Co5In2Ni in R3m, +2% biaxial strain in the (10-10) plane, other dimensions held by DFT (r2SCAN) → density of states within about 0.2 eV of the Fermi energy 0.813 states/eV per atom, spin polarisation near the Fermi level -58.16 %, largest local magnetic moment (spin contribution) 2.148 Bohr magnetons, E(ε) − E(0) 9.804 meV/atom, avg. in-plane stress (+ = tension) 5.442 GPa
monoclinic Ga6InP4Sb3 in #8, ε_[010] = +0.5%, uniaxial by DFT (r2SCAN) → strong-absorption edge at α = 10 × 10⁴ cm⁻¹ 1.991 eV, optical reflectivity at a wavelength of 589 nm 38.80 %, real refractive index (589 nm) 4.206, optical constant k at λ = 589 nm 0.623, real refractive index (193 nm) 1.113, optical constant k at λ = 193 nm 2.606